Relaxed structures from a DFT study of these cases:
- a single W adatom on TiN(111), with a full layer of NH in the places of the next N
- a 2-atom W cluster on TiN(111), with a full layer of NH in the places of the next N
- a 3-atom W cluster on TiN(111), with a full layer of NH in the places of the next N
- a 4-atom W cluster on TiN(111), with a full layer of NH in the places of the next N
- a 5-atom W cluster on TiN(111), with a full layer of NH in the places of the next N
- a 6-atom W cluster on TiN(111), with a full layer of NH in the places of the next N

They can include metastable forms and reference structures, such as a clean host or a free molecule. Learned potentials proposed many of the starting structures, and made any amorphous part.

A slab (H12N48O12Ti48W2), relaxed in r2SCAN+rVV10 with the first 48 atoms held:
122
Lattice="10.3475 0 0 -5.1737 8.9612 0 0 0 28.9" pbc="T T F"
O 1.725 0 2
O 6.898 0 2
O -0.862 1.494 2
O 4.311 1.494 2
O 1.725 2.987 2
O 6.898 2.987 2
O -0.862 4.481 2
O 4.311 4.481 2
O -3.449 5.974 2
O 1.725 5.974 2
O -0.862 7.468 2
O 4.311 7.468 2
Ti 3.449 0 2.95
Ti 8.623 0 2.95
Ti 0.862 1.494 2.95
Ti 6.036 1.494 2.95
Ti -1.725 2.987 2.95
Ti 3.449 2.987 2.95
Ti 0.862 4.481 2.95
Ti 6.036 4.481 2.95
Ti -1.725 5.974 2.95
Ti 3.449 5.974 2.95
Ti -4.312 7.468 2.95
Ti 0.862 7.468 2.95
N 0 0 4.17
N 5.174 0 4.17
N 2.587 1.494 4.17
N 7.761 1.494 4.17
N 0 2.987 4.17
N 5.174 2.987 4.17
N -2.587 4.481 4.17
N 2.587 4.481 4.17
N 0 5.974 4.17
N 5.174 5.974 4.17
N -2.587 7.468 4.17
N 2.587 7.468 4.17
Ti 1.725 0 5.389
Ti 6.898 0 5.389
Ti -0.862 1.494 5.389
Ti 4.311 1.494 5.389
Ti 1.725 2.987 5.389
Ti 6.898 2.987 5.389
Ti -0.862 4.481 5.389
Ti 4.311 4.481 5.389
Ti -3.449 5.974 5.389
Ti 1.725 5.974 5.389
Ti -0.862 7.468 5.389
Ti 4.311 7.468 5.389
N 3.446 0.007 6.609
N 0.864 1.496 6.605
N 6.033 1.492 6.614
N 3.449 2.994 6.611
N 8.623 2.98 6.611
N 0.859 4.482 6.614
N 6.037 4.479 6.605
N -1.728 5.967 6.609
N 3.453 5.976 6.614
N -4.312 7.468 6.601
N 0.856 7.468 6.621
N 3.452 8.96 6.614
Ti 0.021 0 7.826
Ti 5.161 0.013 7.829
Ti 2.586 1.511 7.839
Ti 7.747 1.487 7.833
Ti -0.005 2.979 7.84
Ti 5.169 2.996 7.84
Ti 2.573 4.487 7.833
Ti 7.76 4.464 7.839
Ti -0.013 5.961 7.829
Ti 5.195 5.975 7.826
Ti -2.578 7.468 7.811
Ti 2.577 7.468 7.842
N 1.744 0.003 9.04
N 4.307 1.515 9.049
N 9.474 1.464 9.05
N 1.711 2.999 9.048
N 6.885 2.975 9.048
N -0.866 4.459 9.049
N 4.3 4.511 9.05
N -3.43 5.971 9.039
N 4.321 7.468 9.037
N 1.706 5.986 9.058
N -0.838 7.468 9.067
N 1.706 8.95 9.058
Ti 3.411 0.017 10.233
Ti 3.444 3.002 10.237
Ti 8.617 2.973 10.237
Ti -1.763 5.957 10.233
Ti 0.873 1.508 10.278
Ti 5.995 1.529 10.273
Ti 0.822 4.445 10.273
Ti 6.047 4.467 10.278
Ti 3.517 5.999 10.274
Ti -4.283 7.468 10.261
Ti 0.876 7.468 10.31
Ti 3.516 8.937 10.274
N 0.052 0.01 11.344
N 5.226 5.964 11.344
N -2.579 7.468 11.341
N 2.583 1.52 11.358
N -0.016 2.958 11.364
N 5.157 3.017 11.364
N 7.756 4.454 11.358
N 7.744 1.425 11.514
N 2.57 4.549 11.514
N 2.886 7.468 11.541
N 5.077 0.109 11.578
N -0.096 5.865 11.578
H 4.332 0.197 12.279
H 8.041 1.972 12.33
H 2.867 4.003 12.331
H -0.841 5.778 12.279
H 2.518 1.513 12.372
H -0.028 2.965 12.379
H 5.146 3.01 12.379
H 7.691 4.463 12.373
H 5.195 6.018 12.357
W 1.66 6.208 12.408
H -2.609 7.468 12.355
W 1.66 8.728 12.408
H 5.195 8.919 12.357
H 0.891 7.468 13.578

A slab (H12N48O12Ti48W2), relaxed in r2SCAN+rVV10 with the first 48 atoms held:
122
Lattice="10.3475 0 0 -5.1737 8.9612 0 0 0 28.9" pbc="T T F"
O 1.725 0 2
O 6.898 0 2
O -0.862 1.494 2
O 4.311 1.494 2
O 1.725 2.987 2
O 6.898 2.987 2
O -0.862 4.481 2
O 4.311 4.481 2
O -3.449 5.974 2
O 1.725 5.974 2
O -0.862 7.468 2
O 4.311 7.468 2
Ti 3.449 0 2.95
Ti 8.623 0 2.95
Ti 0.862 1.494 2.95
Ti 6.036 1.494 2.95
Ti -1.725 2.987 2.95
Ti 3.449 2.987 2.95
Ti 0.862 4.481 2.95
Ti 6.036 4.481 2.95
Ti -1.725 5.974 2.95
Ti 3.449 5.974 2.95
Ti -4.312 7.468 2.95
Ti 0.862 7.468 2.95
N 0 0 4.17
N 5.174 0 4.17
N 2.587 1.494 4.17
N 7.761 1.494 4.17
N 0 2.987 4.17
N 5.174 2.987 4.17
N -2.587 4.481 4.17
N 2.587 4.481 4.17
N 0 5.974 4.17
N 5.174 5.974 4.17
N -2.587 7.468 4.17
N 2.587 7.468 4.17
Ti 1.725 0 5.389
Ti 6.898 0 5.389
Ti -0.862 1.494 5.389
Ti 4.311 1.494 5.389
Ti 1.725 2.987 5.389
Ti 6.898 2.987 5.389
Ti -0.862 4.481 5.389
Ti 4.311 4.481 5.389
Ti -3.449 5.974 5.389
Ti 1.725 5.974 5.389
Ti -0.862 7.468 5.389
Ti 4.311 7.468 5.389
N 3.448 -0.001 6.603
N 0.863 1.496 6.608
N 6.035 1.488 6.605
N 3.45 2.986 6.609
N 8.624 2.982 6.613
N 0.864 4.48 6.611
N 6.034 4.479 6.603
N -1.725 5.97 6.61
N 3.452 5.971 6.61
N 0.86 7.462 6.615
N 6.032 7.468 6.607
N 3.447 8.959 6.608
Ti 5.158 0.004 7.815
Ti 10.34 0.008 7.806
Ti 2.584 1.481 7.827
Ti 7.756 1.484 7.825
Ti 0.004 2.985 7.836
Ti 5.181 2.986 7.823
Ti 2.579 4.468 7.815
Ti 7.747 4.473 7.819
Ti -0.007 5.945 7.824
Ti 5.193 5.971 7.83
Ti -2.595 7.473 7.814
Ti 2.595 7.459 7.828
N 6.896 0.008 9.009
N 4.297 1.51 9.038
N 6.893 2.984 9.035
N 4.303 4.506 9.044
N -3.425 5.967 9.045
N 1.71 5.972 9.042
N -0.857 7.473 9.031
N 4.318 7.467 9.045
N -3.436 8.96 9.044
N 9.475 1.457 9.056
N 1.704 3.001 9.055
N -0.858 4.452 9.056
Ti 5.998 1.53 10.237
Ti -1.721 2.982 10.239
Ti 3.447 2.996 10.224
Ti -1.754 5.949 10.227
Ti 0.869 7.529 10.223
Ti 3.509 0.009 10.337
Ti 0.878 1.491 10.282
Ti 6.043 4.472 10.28
Ti 3.463 5.983 10.302
Ti -4.287 7.464 10.26
Ti 3.48 8.913 10.301
Ti 0.861 4.496 10.359
N 0.035 0 11.347
N 2.576 1.517 11.342
N 5.161 3.003 11.346
N 5.211 5.96 11.338
N -2.583 7.448 11.343
N -0.016 2.96 11.356
N 7.762 4.457 11.353
N 5.072 0.039 11.473
N 7.707 1.421 11.531
N 2.606 4.473 11.519
N -0.041 5.95 11.558
N 2.796 7.438 11.551
H 3.004 3.878 12.245
H -0.813 6.205 12.183
H 8.025 2.028 12.292
W 1.537 8.761 12.34
H 2.636 1.47 12.355
H 0.012 2.958 12.371
H 5.174 2.96 12.361
H 7.736 4.501 12.367
H 5.188 5.987 12.352
H -2.614 7.501 12.357
H -5.142 8.922 12.362
W 1.714 6.098 12.475
H 0.991 7.46 13.579
H 2.121 5.219 13.949

A slab (H12N48O12Ti48W3), relaxed in r2SCAN+rVV10 with the first 48 atoms held:
123
Lattice="10.3475 0 0 -5.1737 8.9612 0 0 0 28.9" pbc="T T F"
O 1.725 0 2
O 6.898 0 2
O -0.862 1.494 2
O 4.311 1.494 2
O 1.725 2.987 2
O 6.898 2.987 2
O -0.862 4.481 2
O 4.311 4.481 2
O -3.449 5.974 2
O 1.725 5.974 2
O -0.862 7.468 2
O 4.311 7.468 2
Ti 3.449 0 2.95
Ti 8.623 0 2.95
Ti 0.862 1.494 2.95
Ti 6.036 1.494 2.95
Ti -1.725 2.987 2.95
Ti 3.449 2.987 2.95
Ti 0.862 4.481 2.95
Ti 6.036 4.481 2.95
Ti -1.725 5.974 2.95
Ti 3.449 5.974 2.95
Ti -4.312 7.468 2.95
Ti 0.862 7.468 2.95
N 0 0 4.17
N 5.174 0 4.17
N 2.587 1.494 4.17
N 7.761 1.494 4.17
N 0 2.987 4.17
N 5.174 2.987 4.17
N -2.587 4.481 4.17
N 2.587 4.481 4.17
N 0 5.974 4.17
N 5.174 5.974 4.17
N -2.587 7.468 4.17
N 2.587 7.468 4.17
Ti 1.725 0 5.389
Ti 6.898 0 5.389
Ti -0.862 1.494 5.389
Ti 4.311 1.494 5.389
Ti 1.725 2.987 5.389
Ti 6.898 2.987 5.389
Ti -0.862 4.481 5.389
Ti 4.311 4.481 5.389
Ti -3.449 5.974 5.389
Ti 1.725 5.974 5.389
Ti -0.862 7.468 5.389
Ti 4.311 7.468 5.389
N 8.623 -0.001 6.612
N 0.864 1.498 6.614
N 6.029 1.494 6.612
N 3.454 2.993 6.62
N 8.624 2.982 6.61
N 0.861 4.479 6.62
N 6.036 4.482 6.606
N -1.725 5.97 6.607
N 3.449 5.98 6.613
N -4.304 7.47 6.604
N 0.857 7.469 6.617
N -1.725 8.96 6.615
Ti 5.176 0.013 7.848
Ti 2.588 1.493 7.82
Ti 7.751 1.491 7.825
Ti -0.01 2.984 7.83
Ti 5.199 2.993 7.834
Ti 2.581 4.497 7.819
Ti 7.766 4.47 7.83
Ti -0.012 5.979 7.839
Ti 5.181 5.98 7.812
Ti -2.584 7.456 7.836
Ti 2.58 7.474 7.836
Ti 5.172 8.958 7.817
N 1.709 0.003 9.04
N 6.89 0.005 9.046
N 4.309 1.514 9.045
N 6.925 2.972 9.046
N 1.71 6.001 9.025
N 6.9 5.96 9.037
N 4.298 7.443 9.042
N -0.88 7.493 9.037
N -0.838 1.47 9.059
N 1.724 3.012 9.068
N -0.835 4.486 9.053
N 4.302 4.472 9.056
Ti 8.623 2.984 10.226
Ti 6.074 4.495 10.23
Ti -1.75 5.973 10.239
Ti 0.806 7.508 10.248
Ti 3.447 8.958 10.242
Ti 0.888 1.457 10.343
Ti 6.097 1.507 10.273
Ti 3.447 2.954 10.282
Ti 0.879 4.537 10.318
Ti 3.459 5.942 10.289
Ti 6.015 7.446 10.26
Ti -1.79 8.941 10.256
N 5.21 5.977 11.34
N -2.615 7.437 11.339
N 5.136 8.92 11.348
N 7.797 1.479 11.367
N -2.564 4.464 11.35
N 5.136 0.057 11.52
N 2.45 1.291 11.533
N 0.066 2.947 11.509
N 2.782 4.506 11.496
N 2.546 7.448 11.544
N 5.32 3.008 11.571
N -0.148 6.083 11.622
H -0.604 3.06 12.272
H 5.81 3.564 12.282
H -0.859 6.278 12.342
H -2.717 7.526 12.347
H 2.901 8.076 12.273
H 7.806 1.544 12.381
W 4.144 1.658 12.391
H -2.544 4.525 12.365
W 1.632 5.827 12.351
H 5.188 5.935 12.353
H 0.253 8.526 12.374
H -5.133 8.935 12.361
W 1.961 3.048 12.502
H 3.455 2.886 13.633
H 1.263 4.428 13.603

A slab (H12N48O12Ti48W3), relaxed in r2SCAN+rVV10 with the first 48 atoms held:
123
Lattice="10.3475 0 0 -5.1737 8.9612 0 0 0 28.9" pbc="T T F"
O 1.725 0 2
O 6.898 0 2
O -0.862 1.494 2
O 4.311 1.494 2
O 1.725 2.987 2
O 6.898 2.987 2
O -0.862 4.481 2
O 4.311 4.481 2
O -3.449 5.974 2
O 1.725 5.974 2
O -0.862 7.468 2
O 4.311 7.468 2
Ti 3.449 0 2.95
Ti 8.623 0 2.95
Ti 0.862 1.494 2.95
Ti 6.036 1.494 2.95
Ti -1.725 2.987 2.95
Ti 3.449 2.987 2.95
Ti 0.862 4.481 2.95
Ti 6.036 4.481 2.95
Ti -1.725 5.974 2.95
Ti 3.449 5.974 2.95
Ti -4.312 7.468 2.95
Ti 0.862 7.468 2.95
N 0 0 4.17
N 5.174 0 4.17
N 2.587 1.494 4.17
N 7.761 1.494 4.17
N 0 2.987 4.17
N 5.174 2.987 4.17
N -2.587 4.481 4.17
N 2.587 4.481 4.17
N 0 5.974 4.17
N 5.174 5.974 4.17
N -2.587 7.468 4.17
N 2.587 7.468 4.17
Ti 1.725 0 5.389
Ti 6.898 0 5.389
Ti -0.862 1.494 5.389
Ti 4.311 1.494 5.389
Ti 1.725 2.987 5.389
Ti 6.898 2.987 5.389
Ti -0.862 4.481 5.389
Ti 4.311 4.481 5.389
Ti -3.449 5.974 5.389
Ti 1.725 5.974 5.389
Ti -0.862 7.468 5.389
Ti 4.311 7.468 5.389
N 3.442 0.002 6.619
N 0.865 1.495 6.612
N 6.029 1.496 6.61
N -1.721 2.985 6.607
N 3.446 2.984 6.615
N 0.86 4.476 6.618
N 6.038 4.479 6.603
N -1.727 5.976 6.619
N 3.452 5.978 6.606
N -4.303 7.468 6.609
N 0.854 7.465 6.619
N 3.442 8.957 6.606
Ti 5.165 0.019 7.819
Ti 2.573 1.501 7.842
Ti 7.746 1.491 7.801
Ti 5.161 3.006 7.849
Ti 2.583 4.499 7.805
Ti 7.757 4.464 7.811
Ti -0.007 5.948 7.834
Ti 5.185 5.975 7.811
Ti 2.575 7.455 7.833
Ti 5.165 8.955 7.796
Ti -0.004 2.969 7.863
Ti -2.584 7.472 7.862
N 1.738 0.005 9.042
N 9.489 1.482 9.029
N 6.873 2.991 9.04
N -0.871 4.459 9.049
N 4.297 4.495 9.036
N -3.426 5.974 9.035
N 4.334 7.469 9.017
N 4.289 1.506 9.052
N 1.705 2.993 9.055
N 1.73 5.976 9.076
N -0.852 7.473 9.052
N 1.726 8.947 9.057
Ti 8.687 0.041 10.19
Ti 3.43 2.981 10.24
Ti 8.605 2.993 10.224
Ti 3.541 5.957 10.232
Ti 6 1.522 10.276
Ti 0.833 4.454 10.326
Ti 6.033 4.502 10.26
Ti -1.726 5.943 10.255
Ti -4.264 7.476 10.293
Ti 0.807 7.461 10.281
Ti 3.548 0.013 10.357
Ti 0.837 1.397 10.358
N 5.149 3.018 11.346
N -2.566 7.45 11.344
N 2.592 1.538 11.36
N -0.043 2.965 11.352
N 7.743 4.44 11.353
N 2.69 7.489 11.371
N 0.057 0.042 11.508
N 5.084 0.061 11.502
N 7.691 1.407 11.465
N 2.555 4.565 11.491
N -0.114 5.878 11.571
N 5.237 5.965 11.577
H -0.89 5.851 12.244
H 8.117 1.873 12.269
H 2.95 4.056 12.285
H 5.604 5.298 12.268
H 2.639 1.454 12.371
H -0.051 2.904 12.365
H 5.159 2.933 12.358
H 7.762 4.41 12.369
H -2.518 7.502 12.357
W 4.33 7.566 12.385
W 1.646 6.22 12.508
W 1.559 8.723 12.481
H 3.274 6.258 13.524
H 3.273 8.765 13.488
H 0.899 7.468 13.72

A slab (H12N48O12Ti48W3, net moment 1.7 μB), relaxed in r2SCAN+rVV10 with the first 48 atoms held:
123
Lattice="10.3475 0 0 -5.1737 8.9612 0 0 0 28.9" pbc="T T F"
O 1.725 0 2
O 6.898 0 2
O -0.862 1.494 2
O 4.311 1.494 2
O 1.725 2.987 2
O 6.898 2.987 2
O -0.862 4.481 2
O 4.311 4.481 2
O -3.449 5.974 2
O 1.725 5.974 2
O -0.862 7.468 2
O 4.311 7.468 2
Ti 3.449 0 2.95
Ti 8.623 0 2.95
Ti 0.862 1.494 2.95
Ti 6.036 1.494 2.95
Ti -1.725 2.987 2.95
Ti 3.449 2.987 2.95
Ti 0.862 4.481 2.95
Ti 6.036 4.481 2.95
Ti -1.725 5.974 2.95
Ti 3.449 5.974 2.95
Ti -4.312 7.468 2.95
Ti 0.862 7.468 2.95
N 0 0 4.17
N 5.174 0 4.17
N 2.587 1.494 4.17
N 7.761 1.494 4.17
N 0 2.987 4.17
N 5.174 2.987 4.17
N -2.587 4.481 4.17
N 2.587 4.481 4.17
N 0 5.974 4.17
N 5.174 5.974 4.17
N -2.587 7.468 4.17
N 2.587 7.468 4.17
Ti 1.725 0 5.389
Ti 6.898 0 5.389
Ti -0.862 1.494 5.389
Ti 4.311 1.494 5.389
Ti 1.725 2.987 5.389
Ti 6.898 2.987 5.389
Ti -0.862 4.481 5.389
Ti 4.311 4.481 5.389
Ti -3.449 5.974 5.389
Ti 1.725 5.974 5.389
Ti -0.862 7.468 5.389
Ti 4.311 7.468 5.389
N 3.45 0 6.607
N 8.617 0.001 6.611
N 0.855 1.482 6.617
N 6.029 1.506 6.617
N -1.724 2.987 6.607
N 3.444 2.986 6.611
N 0.864 4.476 6.612
N 6.039 4.485 6.611
N -1.71 5.974 6.616
N 3.449 5.974 6.619
N -4.309 7.464 6.611
N 0.864 7.472 6.612
Ti 5.168 0.004 7.821
Ti 2.586 1.485 7.821
Ti 7.76 1.502 7.821
Ti -0.005 2.984 7.821
Ti -2.581 4.478 7.819
Ti 2.574 4.458 7.844
Ti 5.199 5.974 7.841
Ti -2.581 7.471 7.819
Ti 2.574 7.491 7.844
Ti 5.154 3.02 7.861
Ti 0.038 5.974 7.862
Ti 5.154 8.928 7.861
N 4.29 1.516 9.049
N 9.464 1.472 9.049
N 6.89 3.015 9.047
N -0.833 4.473 9.048
N 4.305 4.491 9.04
N 1.736 5.974 9.041
N -0.833 7.475 9.048
N 4.306 7.458 9.04
N -3.457 8.933 9.047
N 6.885 0.023 9.062
N 1.711 2.964 9.062
N -3.423 5.974 9.059
Ti 3.449 5.974 10.109
Ti 0.85 1.472 10.237
Ti 6.024 1.515 10.236
Ti -1.701 5.974 10.236
Ti 3.449 -0.001 10.263
Ti 8.594 0.011 10.302
Ti -1.725 2.988 10.263
Ti 3.42 2.976 10.302
Ti 0.868 4.451 10.304
Ti 6.06 4.496 10.295
Ti -4.287 7.453 10.295
Ti 0.868 7.498 10.305
N 5.142 0.04 11.355
N 2.569 1.447 11.355
N 7.743 1.54 11.355
N -0.032 2.948 11.355
N -2.54 4.473 11.354
N -2.54 7.475 11.354
N 5.169 2.999 11.505
N 0.006 5.974 11.505
N 5.169 8.95 11.506
N 2.378 4.12 11.809
N 5.58 5.974 11.791
N 2.378 7.829 11.81
H 0.308 0.527 12.319
H 5.482 2.461 12.319
H -0.625 5.976 12.312
H 5.064 0.044 12.369
H 2.607 1.378 12.369
H 7.781 1.609 12.369
H -0.111 2.944 12.369
H -2.502 4.406 12.368
H -2.502 7.543 12.368
H 2.002 3.466 12.538
W 4.206 4.66 12.482
W 1.92 5.974 12.478
H 6.334 5.975 12.52
W 4.206 7.289 12.482
H 2.003 8.483 12.539

A slab (H12N48O12Ti48W3, net moment 1.1 μB), relaxed in RPBE with the first 48 atoms held:
123
Lattice="10.3475 0 0 -5.1737 8.9612 0 0 0 28.9" pbc="T T F"
O 1.725 0 2
O 6.898 0 2
O -0.862 1.494 2
O 4.311 1.494 2
O 1.725 2.987 2
O 6.898 2.987 2
O -0.862 4.481 2
O 4.311 4.481 2
O -3.449 5.974 2
O 1.725 5.974 2
O -0.862 7.468 2
O 4.311 7.468 2
Ti 3.449 0 2.95
Ti 8.623 0 2.95
Ti 0.862 1.494 2.95
Ti 6.036 1.494 2.95
Ti -1.725 2.987 2.95
Ti 3.449 2.987 2.95
Ti 0.862 4.481 2.95
Ti 6.036 4.481 2.95
Ti -1.725 5.974 2.95
Ti 3.449 5.974 2.95
Ti -4.312 7.468 2.95
Ti 0.862 7.468 2.95
N 0 0 4.17
N 5.174 0 4.17
N 2.587 1.494 4.17
N 7.761 1.494 4.17
N 0 2.987 4.17
N 5.174 2.987 4.17
N -2.587 4.481 4.17
N 2.587 4.481 4.17
N 0 5.974 4.17
N 5.174 5.974 4.17
N -2.587 7.468 4.17
N 2.587 7.468 4.17
Ti 1.725 0 5.389
Ti 6.898 0 5.389
Ti -0.862 1.494 5.389
Ti 4.311 1.494 5.389
Ti 1.725 2.987 5.389
Ti 6.898 2.987 5.389
Ti -0.862 4.481 5.389
Ti 4.311 4.481 5.389
Ti -3.449 5.974 5.389
Ti 1.725 5.974 5.389
Ti -0.862 7.468 5.389
Ti 4.311 7.468 5.389
N 3.449 0 6.642
N 8.617 0.002 6.645
N 0.856 1.483 6.65
N 6.03 1.505 6.65
N -1.724 2.987 6.642
N 3.443 2.985 6.645
N 0.864 4.474 6.645
N 6.041 4.485 6.645
N -1.712 5.974 6.65
N -4.306 7.463 6.645
N 0.864 7.474 6.645
N 3.449 5.974 6.653
Ti 5.168 0.007 7.881
Ti 2.583 1.485 7.881
Ti 7.757 1.502 7.881
Ti -0.006 2.98 7.881
Ti 5.154 3.022 7.918
Ti -2.578 4.479 7.88
Ti 2.576 4.463 7.896
Ti 0.04 5.974 7.919
Ti 5.194 5.974 7.895
Ti -2.578 7.469 7.881
Ti 2.577 7.486 7.895
Ti 5.154 8.927 7.918
N 6.887 0.02 9.136
N 4.29 1.518 9.121
N 9.464 1.47 9.121
N 1.713 2.967 9.137
N 6.888 3.017 9.12
N -0.831 4.474 9.121
N 4.303 4.494 9.121
N -3.426 5.974 9.136
N 1.74 5.974 9.121
N -0.831 7.474 9.121
N 4.303 7.454 9.121
N -3.459 8.931 9.121
Ti 3.449 5.974 10.213
Ti 3.449 0 10.342
Ti 0.845 1.464 10.333
Ti 6.019 1.523 10.333
Ti -1.725 2.987 10.342
Ti -1.691 5.974 10.333
Ti 8.59 0.021 10.395
Ti 3.416 2.967 10.396
Ti 0.862 4.442 10.397
Ti 6.07 4.499 10.395
Ti -4.278 7.45 10.395
Ti 0.861 7.506 10.396
N 5.14 0.037 11.473
N 2.571 1.446 11.473
N 7.745 1.541 11.473
N -0.034 2.95 11.474
N -2.538 4.47 11.473
N -2.538 7.478 11.473
N 5.172 2.991 11.656
N 0.002 5.974 11.656
N 5.171 8.957 11.656
N 5.591 5.974 11.948
N 2.378 4.118 11.952
N 2.378 7.83 11.95
H 5.047 0.051 12.491
H 0.317 0.552 12.462
H 2.606 1.359 12.491
H 7.781 1.628 12.491
H 5.492 2.435 12.463
H -0.127 2.937 12.491
H -2.481 4.397 12.491
H -0.641 5.975 12.461
H -2.481 7.553 12.491
W 4.223 4.634 12.616
W 1.899 5.974 12.614
W 4.222 7.313 12.618
H 1.996 3.456 12.677
H 6.356 5.975 12.672
H 1.996 8.493 12.674

A slab (H12N48O12Ti48W3), relaxed in PBEsol with the first 48 atoms held:
123
Lattice="10.3475 0 0 -5.1737 8.9612 0 0 0 28.9" pbc="T T F"
O 1.725 0 2
O 6.898 0 2
O -0.862 1.494 2
O 4.311 1.494 2
O 1.725 2.987 2
O 6.898 2.987 2
O -0.862 4.481 2
O 4.311 4.481 2
O -3.449 5.974 2
O 1.725 5.974 2
O -0.862 7.468 2
O 4.311 7.468 2
Ti 3.449 0 2.95
Ti 8.623 0 2.95
Ti 0.862 1.494 2.95
Ti 6.036 1.494 2.95
Ti -1.725 2.987 2.95
Ti 3.449 2.987 2.95
Ti 0.862 4.481 2.95
Ti 6.036 4.481 2.95
Ti -1.725 5.974 2.95
Ti 3.449 5.974 2.95
Ti -4.312 7.468 2.95
Ti 0.862 7.468 2.95
N 0 0 4.17
N 5.174 0 4.17
N 2.587 1.494 4.17
N 7.761 1.494 4.17
N 0 2.987 4.17
N 5.174 2.987 4.17
N -2.587 4.481 4.17
N 2.587 4.481 4.17
N 0 5.974 4.17
N 5.174 5.974 4.17
N -2.587 7.468 4.17
N 2.587 7.468 4.17
Ti 1.725 0 5.389
Ti 6.898 0 5.389
Ti -0.862 1.494 5.389
Ti 4.311 1.494 5.389
Ti 1.725 2.987 5.389
Ti 6.898 2.987 5.389
Ti -0.862 4.481 5.389
Ti 4.311 4.481 5.389
Ti -3.449 5.974 5.389
Ti 1.725 5.974 5.389
Ti -0.862 7.468 5.389
Ti 4.311 7.468 5.389
N 3.449 0 6.597
N 8.617 0.004 6.6
N 0.857 1.484 6.604
N 6.03 1.504 6.604
N -1.725 2.987 6.597
N 3.443 2.984 6.6
N 0.862 4.474 6.6
N 6.042 4.484 6.6
N -1.713 5.974 6.604
N 3.449 5.974 6.605
N -4.305 7.465 6.6
N 0.862 7.475 6.6
Ti 5.166 0.013 7.807
Ti 2.58 1.481 7.807
Ti 7.754 1.506 7.807
Ti -0.008 2.975 7.807
Ti 5.156 3.019 7.842
Ti -2.573 4.48 7.807
Ti 2.577 4.463 7.812
Ti 0.036 5.974 7.842
Ti 5.194 5.974 7.812
Ti -2.572 7.469 7.807
Ti 2.577 7.485 7.812
Ti 5.156 8.93 7.842
N 6.885 0.023 9.026
N 4.293 1.511 9.017
N 9.467 1.477 9.017
N 1.712 2.965 9.027
N 6.893 3.012 9.017
N -0.838 4.473 9.017
N 4.304 4.493 9.01
N -3.423 5.974 9.026
N 1.739 5.974 9.01
N -0.838 7.475 9.017
N 4.304 7.456 9.01
N -3.455 8.937 9.017
Ti 3.449 5.974 10.069
Ti 3.449 0 10.214
Ti 8.595 0.034 10.238
Ti 0.845 1.463 10.215
Ti 6.018 1.525 10.215
Ti -1.724 2.987 10.214
Ti 3.421 2.954 10.239
Ti 0.848 4.44 10.24
Ti 6.079 4.488 10.239
Ti -1.689 5.974 10.215
Ti -4.269 7.461 10.239
Ti 0.847 7.508 10.239
N 5.149 0.031 11.323
N 2.573 1.457 11.323
N 7.747 1.531 11.323
N -0.025 2.956 11.323
N -2.548 4.474 11.323
N -2.547 7.474 11.323
N 5.17 2.994 11.485
N 0.007 5.975 11.484
N 5.17 8.954 11.484
N 2.394 4.146 11.725
N 5.561 5.975 11.724
N 2.394 7.802 11.723
H 5.057 0.018 12.345
H 0.325 0.567 12.283
H 2.629 1.383 12.345
H 7.804 1.604 12.345
H 5.501 2.421 12.284
H -0.117 2.969 12.345
H -2.513 4.389 12.345
H -0.656 5.976 12.283
H -2.513 7.56 12.345
H 2.002 3.467 12.444
W 4.223 4.634 12.38
W 1.899 5.974 12.379
H 6.344 5.975 12.444
W 4.223 7.314 12.38
H 2.002 8.483 12.44
